DFT results

Rb2HgF4 in I4/mmm, at 1 gigapascals | PBEsol | mh* (harmonic average over directions) 0.808 m_e
alpha-quartz germanium oxide | PBE | theoretical minimum vertical band gap 3.502 eV [expt.: band gap 6.6 eV (hexagonal, quartz type)]